Crystal  Symmetry  Case  Method  Remark  Result
GaN(10-10) (clean surface)  -  etch step SOCl2(g) → Cl (on 1 Ga) + SOCl (on 1 Ga and 1 N) (SOCl2 breaking its S-Cl bond), 0.99 nm² cell  r2SCAN+rVV10  not checked against measurements; no saddle was found; the barrier from the intact adsorbed state is unknown  forward barrier from the starting geometry of the path 0.00 eV
dissociation of surface-bound cyclo[CH(CH2CH3)CH2CH2CH2CH2] into cyclo[C(CH2CH3)CH2CH2CH2CH2]* and H* on Ni2Al3(10-11) terminated by Al  -  -  harmonic transition-state theory on optB88-vdW//rev-vdW-DF2  the same calculation in rev-vdW-DF2 missed its lab check on barriers  log10 kf(200 °C) in s⁻¹ -2.9; log10 kf(300 °C) in s⁻¹ -0.2; log10 kf(400 °C) in s⁻¹ 1.7; log₁₀(k_−1/s⁻¹), reverse step, per site with θ = 1 for each reacting adsorbate, T = 300 °C -2.8; log10 of the reaction probability per incident gas molecule at 300 °C -10.9
amorphous In-Ga-Zn-O (In:Ga:Zn = 1:2:1)  -  O atom (bonded to 2 Ga and 1 Zn; 3.56 Å from the defect) at an O vacancy (charge +2; the missing O was bonded to 2 Ga and 1 Zn; nearest metals Ga at 1.9 Å, Zn at 2.3 Å, Ga at 2.6 Å, Zn at 3.2 Å and Zn at 3.2 Å)  DFT (r2SCAN)  such values missed their lab check; a learned potential made the glass  oxygen-17 quadrupolar coupling C_Q 5.29 MHz; electric field gradient asymmetry parameter 0.06
amorphous oxide of Ga and Zn in the atomic ratio 1:1  -  O atom (bonded to 2 Ga and 2 Zn at 1.89 to 2.14 Å), defect-free, quenched sample 7  HSE06 on r2SCAN geometries  such values missed their lab check; a learned potential made the glass  oxygen-17 quadrupolar coupling C_Q -3.42 MHz
boron nitride  -  struck B lattice atom, hexagonal BN structure, bonded to 3 N, 192-atom cell at 0 K, at r2SCAN+rVV10's lattice, kicked along [-1 0.31 0.69 0.57], 47° from pointing at a bonded neighbour, on a line that passes 0.8 Å from the N atom 4.0 Å ahead, one trajectory after a recoil of 42.8 eV  DFT (r2SCAN)  not checked against measurements; run without spin, though a magnetic state lies lower  stored energy E_stored of the displacement damage after structural relaxation 18.34 eV
alpha-quartz silica  -  Ga_{Si}–Zr_{Si} complex, charge 0, spin 1/2, about C1 symmetry, nucleus: Ga with 4 O at 1.75 to 1.93 Å, part of the defect, 1.93 Å from the atom with the most spin  hybrid DFT (HSE06)  HSE06, which gave the structure, may spread the hole too far; the isotropic part lacks core polarization  A_iso(⁶⁹Ga) -73.3 MHz; ⁶⁹Ga anisotropic hyperfine parameter b (A∥ = a + 2b) -1.20 MHz
tungsten  Im-3m, #229  substitutional Au on the W site at the 1/2⟨111⟩ screw dislocation, Burgers vector 1/2⟨111⟩, line along ⟨111⟩, one defect per 8.2 Å of line  DFT-PBEsol  the same calculation in r2SCAN missed its lab check  dislocation binding energy Eb (Eb > 0 means attraction) 1.32 eV
bare, unpassivated (110) InP  -  Ru atom (in O3Ru; bonded to 3 O, and to In of the surface) of reacted RuO4 (split into O3Ru (on In and P) and O (on In and P)), coverage 0.68 per nm²  PBEsol ΔSCF on r2SCAN+rVV10 geometries  its lab check passed, but had no case like this; its calibration, in a metal, may not carry over; other products may be lower; less sure, as electrons probably drifted into a level that the hole pulls down; less sure for a transition metal in a compound  Ru 3d5/2 BE (vs. E_vac of the adsorbate-free surface, one-point calibration to experiment) 285.77 eV